Simulation summary

Calculations on an O atom (bonded to H, and to 3 Co of the surface) of intact adsorbed OH on clean Co(0001) surface (coverage 1.19 per nm²) with r2SCAN on r2SCAN+rVV10 geometries yield an initial-state Bader charge of O (no core hole) of -1.27 e, a Bader charge on core-ionised O, counting the hole's positive charge of -0.87 e and a Bader electron gain ΔN of the adsorbate in response to core ionization (overestimates the transferred charge) of 0.45.

With HSE06, we obtain for Tc on Mg's site in MgO (space group Fm-3m) (net spin 3 μB at charge +2 and 2 μB at charge +1) a charge-state transition level (2+/+) referenced to the VBM of 2.93 eV and a charge-state transition level (2+/+) under the CBM of 3.61 eV.

Calculations on the gas-phase oxidative addition Ru(PhEt) + PH3 → RuH(PhEt)(PH2) (PhEt: ethylbenzene) with ωB97X-V yield a Hirshfeld atomic charge on ruthenium in reactant 1 of 0.20 e.

With ωB97M(2) with measured sublimation enthalpies, we obtain for the reaction Cu(hfac)(vtms)(g) + 8 O3(g) + 5/2 H2(g) → Cu(s) + vtms(g) + 5 CO2(g) + 8 O2(g) + 6 HF(g) (hfac: hexafluoroacetylacetonate, vtms: vinyltrimethylsilane, SiC5H12) (remark: the same calculation in ωB97M-V missed its lab check) a heat of reaction at 298 K (ΔH) of -34.83 eV.

Calculations on Rh_i in amorphous Zr2Al2O7 (mean over cells' lowest sites) with r2SCAN (remark: not checked against measurements; a learned potential made the glass) yield a charge-state transition level (3+/2+) referenced to the VBM of 1.34 eV, a charge-state transition level (2+/+) referenced to the VBM of 1.73 eV and a charge-state transition level (+/−) referenced to the VBM of 2.91 eV.

With HSE06 on r2SCAN geometries, we obtain for an In atom (bonded to 5 O; 2.54 Å from the defect) at interstitial H (charge -1; as a hydroxyl; nearest metals In at 2.5 Å, In at 2.5 Å, In at 2.5 Å, Ga at 2.9 Å and Ga at 3.1 Å) in amorphous ternary oxide containing indium and gallium in a mole ratio of 1 to 2 (remark: such values missed their lab check, which had only other elements; a learned potential made the glass; metals trap two of the electrons, and in HSE06 such forms are almost never as stable as charge +1; includes a lasting rearrangement of the glass) a ¹¹⁵In quadrupolar coupling constant C_Q of 193 MHz.

Calculations on phosphorus substituting for selenium in zinc-blende ZnSe (in its lowest form at each charge) with HSE06 (remark: not checked against measurements) yield a lowest principal value of the defect elastic dipole, q = +1, Fermi energy at the valence-band maximum (expansion positive) of 2.2 eV, a middle principal elastic dipole moment at charge +1, Fermi level at VBM (sign convention: positive expands the crystal) of 6.9 eV and a P1 in the +1 charge state for EF = Ev (elastic dipole principal values ordered P1 ≥ P2 ≥ P3, positive for dilatation of the crystal) of 10.3 eV.

With r2SCAN+rVV10, we obtain for the etch step (*Ge)(*GeF)2GeF + HF(g) → (*GeF)2GeF2 + *GeH (HF breaking the Ge-Ge back bond) on Ge(110), with one F on each top Ge atom (1.36 nm² cell) (remark: this method missed its lab check on barriers) an activation energy from the adsorbed state of 1.29 eV, a transition state energy ETS referenced to the free reactants of 0.87 eV, a reverse activation energy of 0.96 eV and an overall activation barrier ΔE‡ (largest uphill difference between any state and a subsequent one) of 1.29 eV.

Calculations on yttrium substituting for aluminum in wurtzite AlN (charge +1, spin 1/2, about Cs symmetry, nucleus: N with 3 Al at 1.91 to 1.96 Å and 1 Y at 2.21 Å, with the most spin) with r2SCAN on HSE06 geometries (remark: in a test radical the isotropic part was over 25% off the all-electron value) yield an a_iso(¹⁴N) of 37.9 MHz and a ¹⁴N anisotropic hyperfine constant b (A∥ = a + 2b) of 28.5 MHz.

With r2SCAN, we obtain for an In atom (neighbours O at 2.07, 2.10, 2.12, 2.13 and 2.14 Å; nearest metal Ga at 3.30 Å; 3.12 Å from the defect) at an O vacancy with one H 2.2 Å away (charge 0; as H on metal; the missing O was bonded to 3 Ga; the metals nearest to the vacant site are Ga at 1.6 Å, Ga at 1.7 Å, Ga at 2.4 Å, Ga at 3.7 Å and Ga at 3.7 Å) in amorphous InGaZnO_x (In/Ga/Zn molar ratio 1/4/1) (remark: a learned potential made the glass; this form is never the stable one in HSE06) a Ns↑ − Ns↓ in the atom's PAW sphere of -0.001 electrons, a p-projected spin density integrated over the atomic PAW sphere of 0.000 electrons and a d-projected spin population within the atomic PAW sphere of 0.001 electrons.

Calculations on a complex of germanium substituting for lanthanum and fluorine substituting for oxygen in A-type La2O3 (charge 0, on the O site with 4 La at 2.37 to 2.45 Å, atom: F with 3 La at 2.46 to 2.50 Å, 3 O at 2.81 to 3.09 Å and 1 Ge at 3.05 Å, part of the defect) with PBEsol ΔSCF on r2SCAN geometries (remark: such values missed their lab check, which had only other elements) yield a F 1s binding energy minus that of fluorine substituting for oxygen in charge state +1 of -0.55 eV.

With RPBE on r2SCAN geometries, we obtain for Ag migration by the vacancy mechanism in TiSi2 (space group Cmcm) (on Ti's site, paired with a vacancy of Ti, axes a < c < b) (remark: the same calculation in r2SCAN missed its lab check; an upper bound) an activation energy for diffusion with a frozen-in vacancy concentration of 3.74 eV.

Calculations on Al/Ru-terminated RuAl(110) with adsorbed CHCHCHC with optB88-vdW//rev-vdW-DF2 (remark: the same calculation in rev-vdW-DF2 missed its lab check) yield an E_f (vs. CH4(g), H2(g)) of 4.04 eV.

Calculations on a complex of sodium substituting for zinc and copper substituting for zinc in zincite (ZnO) (in its lowest form at each charge) with r2SCAN (remark: not checked against measurements) yield a P_min (q = 0), lowest principal value of the elastic dipole tensor Pij (P > 0 for expansion) of 2.7 eV, a second-largest principal component of the elastic dipole tensor for charge state 0 (positive if the defect expands the lattice) of 2.8 eV and a largest principal value of the elastic dipole tensor in charge state 0 (positive for lattice expansion) of 4.6 eV.

With LAK + Landauer transport, we obtain for W substituting for Ni at the Σ3 (111)[1-10] symmetric tilt grain boundary in CsCl-type NiAl (1.76 solute atoms per nm²) (remark: the same calculation in r2SCAN missed its lab check on pure metals' clean boundaries; may not be converged) an additional specific resistance due to the solute of 0.404 fΩ m², a RA product of 1.12 fΩ m², a R̄ of 54.7 % and a specific Landauer conductance (per unit area) of 0.4877 ×10¹⁵ S/m².

With r2SCAN, we obtain for vacancy-mediated migration of indium in tetragonal Ru2Al3 (space group I4/mmm, #139) (on Ru's site, paired with a vacancy of Ru) (remark: not checked against measurements; an upper bound; activation energies built on it missed their lab check) an Em in the (001) plane of 3.41 eV, an upper bound on the migration barrier for three-dimensional diffusion of 6.58 eV and a maximum saddle-point energy of the dopant-moving jumps, with the lowest dopant–vacancy pair as zero of 2.39 eV.

Calculations on Ni on Ti's site in Pb2ZrTiO6 (space group R3m) with G0W0@r2SCAN + r2SCAN relaxation energies (remark: less sure for a partly filled d or f shell; a charge may not be stable; the host's gap is unsure; not converged with the cell's size; not checked against measurements) yield a charge-state transition level (0/−) referenced to the VBM of 1.27 eV.

Calculations on a complex of phosphorus substituting for silicon and beryllium substituting for silicon in 4H-SiC (4H polytype, charge -1, on the Si site with 4 C at 1.88 to 1.89 Å and the Si site with 4 C at 1.89 to 1.90 Å, atom: P with 4 C at 1.76 to 1.84 Å, part of the defect) with HSE06 ΔSCF on r2SCAN geometries (remark: such values missed their lab check, which had only other elements) yield a P 2p binding energy minus that of phosphorus substituting for silicon in charge state +1 of -0.99 eV.

Calculations on the transition state of the gas-phase ligand exchange SiH2(CH3)(N(CH3)2) + BH3 → SiH3N(CH3)2 + BH2CH3 (singlet path) with ωB97X-D3(BJ) yield a length of the Si-C bond being cleaved of 1.98 Å, a Mayer bond order (MBO) of the Si–C bond being broken of 0.74, a length of the B-H bond being cleaved of 1.22 Å, a Mayer bond order (MBO) of the B–H bond being broken of 0.73, a d(Si–H) of the forming bond of 1.98 Å and a Mayer's bond order for the nascent silicon-hydrogen bond of 0.22.

Calculations on a surface Ti atom (bonded to 5 O, and to O of the adsorbate; 1.6 Å below the adsorbate-free surface's top heavy atom) beside intact adsorbed MeCHO on hydroxylated anatase TiO2 (001) facet with 4.7 singly coordinated OH groups per nm² (coverage 0.78 per nm²) with HSE06 ΔSCF on r2SCAN+rVV10 geometries (remark: the real surface's full reconstruction is left out; its calibration, in a metal, may not carry over; at best metastable, as a reacted form is lower; less sure for a transition metal in a compound) yield an EB(Ti 2p3/2) (adsorbate-free surface E_vac = 0, calibrated to one experimental line) of 463.74 eV.

Calculations on a missing Si atom near the Al2O3/4H-SiC(0001) interface (5.9 Å into the 4H-SiC from interface 1, the Si face, (0001), of 4H-SiC against Al2O3, at a site bonded to 4 C) with HISS (remark: one site in one model; a metastable level in HSE06; the defect moves or rebonds away from this site; the same calculation in HSE06 missed its lab check) yield a +1/-1 trap level above the valence band edge of 4H-SiC of 2.16 eV.

With binary-encounter-Bethe (BEB) theory on G0W0 levels//ωB97X-D3(BJ), we obtain for gaseous Ge(NMe2)3 (name: tris(dimethylamido)germanium) (remark: not checked against measurements) a total ionisation cross section σ_ion for 50 eV electrons of 29.1 Å², a total ionisation cross section σ_ion for 70 eV electrons of 30.5 Å², a total ionisation cross section σ_ion for 100 eV electrons of 29.4 Å², a total ionisation cross section σ_ion for 200 eV electrons of 23.0 Å², a total ionisation cross section σ_ion for 500 eV electrons of 13.3 Å² and a total ionisation cross section σ_ion for 1000 eV electrons of 8.03 Å².

Calculations on interstitial osmium (Os_i) diffusion in hexagonal Ta2AlC (space group P63/mmc, #194) with PBEsol on r2SCAN geometries (remark: not checked against measurements) yield an Em in the (001) plane of 0.63 eV, an upper bound on the migration barrier for three-dimensional diffusion of 6.95 eV and a highest saddle-point energy along the Os diffusion path relative to bulk Os of 2.46 eV.

Calculations on a shorted capacitor of wurtzite Al0.67Sc0.33N (0001) between Pt(111) electrodes (8 cation planes thick, ordered alloy with zigzag chains of the rarer cation, fcc Pt strained to fit the film, single domain, with In in place of all the outermost cations at its top interface, polarized away from the top interface, planes counted from the interface that the polarization points away from) with r2SCAN+rVV10 (remark: not checked against measurements; an interface reacted) yield an out-of-plane polar cation–anion displacement in cation layer 1 of 0.94 Å, an out-of-plane polar cation–anion displacement in cation layer 2 of 0.44 Å, an out-of-plane polar cation–anion displacement in cation layer 3 of 0.48 Å, an out-of-plane polar cation–anion displacement in cation layer 4 of 0.49 Å, an out-of-plane polar cation–anion displacement in cation layer 5 of 0.49 Å and an out-of-plane polar cation–anion displacement in cation layer 6 of 0.48 Å.

Calculations on an O atom (of a hydroxyl; neighbours In at 2.13 Å (which has 5 O), In at 2.19 Å (6 O); H at 0.987 Å; 0.99 Å from the defect) at interstitial H (charge +1; as a hydroxyl; nearest metals In at 2.6 Å, In at 2.6 Å, In at 2.9 Å, Ga at 3.1 Å and In at 3.1 Å) in a-InGaZnO4 (low density, 5.24 g/cc) (1 eV broadening, energy scale calibrated to ZnO's measured peak) with r2SCAN with half a core hole (remark: such values missed their lab check; a learned potential made the glass) yield an O K-edge absorption onset at a cross section of 0.25 Mb of 532.91 eV, an O K-edge XAS centroid (528–548 eV) of 539.92 eV, a position of the 1st of 2 absorption peaks at the O K edge of 535.6 eV and an O K-edge NEXAFS peak energy (2nd peak out of 2) of 540.0 eV.

Calculations on a free-standing (110) film of 6 cation layers cut from rutile (P42/mnm) TiO2 (2×1 cell, bare, doped with 2 Dy for Ti and 1 O vacancy per 38 Å² cell, dopants in the outermost cation layer) with r2SCAN+rVV10 (remark: not checked against measurements; includes a lasting rearrangement of the host) yield a mean change on doping in the bond vectors of cation layer 1, counted from the face near the dopants of 1.11 Å, a mean change on doping in the bond vectors of cation layer 2, counted from the face near the dopants of 0.28 Å, a mean change on doping in the bond vectors of cation layer 3, counted from the face near the dopants of 0.10 Å, a mean change on doping in the bond vectors of cation layer 4, counted from the face near the dopants of 0.05 Å, a mean change on doping in the bond vectors of cation layer 5, counted from the face near the dopants of 0.03 Å and a mean change on doping in the bond vectors of cation layer 6, counted from the face near the dopants of 0.01 Å.

With r2SCAN, we obtain for O substituting for C at the Lomer dislocation in cubic C (space group Fd-3m, #227) (Burgers vector 1/2⟨110⟩, line along ⟨110⟩, glide plane (001), core structure: 5/7 ring, one defect per 10.1 Å of line) (remark: the crystal between the cell's cores is strongly sheared) a nearest-neighbour distance of O in the bulk, charge state 0 of 1.42 Å, a Löwdin partial charge of O in the bulk for the 0 charge state of -0.28 e and a relaxation volume Ω_rel in the bulk for charge state 0 of 4.3 Å³.

With r2SCAN, we obtain for an O atom (bonded to 2 In and 2 Zn; 3.00 Å from the defect) at an O vacancy holding one H (charge +1; as H on metal; the missing O was bonded to 5 Zn; nearest metals Zn at 1.9 Å, Zn at 2.0 Å, Zn at 2.1 Å, Zn at 2.4 Å and Zn at 2.5 Å) in amorphous ternary oxide containing indium and zinc in a mole ratio of 1 to 2 (remark: such values missed their lab check; a learned potential made the glass) a ¹⁷O quadrupole coupling constant (C_Q) of -3.12 MHz and an electric field gradient asymmetry parameter of 0.87.

With HSE06 on r2SCAN geometries, we obtain for a Ga atom (bonded to 4 O at 1.82 to 1.89 Å) in amorphous In-Ga oxide (In:Ga = 3:1) (defect-free, quenched sample 7) (remark: such values missed their lab check; a learned potential made the glass; the sign means little, as η is near 1) a C_Q(⁷¹Ga) of -13.2 MHz.

Calculations on a complex of strontium substituting for lanthanum and hafnium substituting for aluminum in rhombohedral perovskite LaAlO3 (charge 0, atom: Hf with 6 O at 2.00 to 2.03 Å, part of the defect) with PBEsol ΔSCF on r2SCAN geometries (remark: such values missed their lab check, which had only other elements; the frozen core may make Hf's shifts 10 to 20% too large) yield a Hf 4f binding energy minus that of hafnium substituting for aluminum in charge state +1 of -0.13 eV.

Calculations on one impact of a neutral 15 eV Ar atom on Mo(110), with half a layer of O in threefold hollows (2×1) (incident along the normal, aimed at a point 0.1 Å from the highest atom, which is O, on a line that passes 0.10 Å from O 1.1 Å above the top and 1.65 Å from Mo at the top, slab at 0 K, depths below the host's highest atom, negative above it) with r2SCAN molecular dynamics (remark: one trajectory, not a mean) yield a distance from the projectile to the nearest atom at 94.7 fs of 2.95 Å, a distance from the projectile to the nearest atom at 115.7 fs of 3.40 Å, a distance from the projectile to the nearest atom at 136.7 fs of 3.84 Å and a distance from the projectile to the nearest atom at 157.7 fs of 4.24 Å.

With r2SCAN + T-matrix and Boltzmann transport, we obtain for bismuth substituting for silicon in beta-Si3N4 (space group P63/m, #176) (charge -1, Bi relaxed off the site, like an interstitial beside a vacancy, no free-carrier scattering, 1e20 defects/cm³, averaged over directions) (remark: this method missed its lab check on dopants that give free carriers; the defect's scattering is probably a little low; this method makes the pure crystal's conductivity far too high; a defect's relative effect may be much too large) a reduction in lattice thermal conductivity at 300 K of 75 %.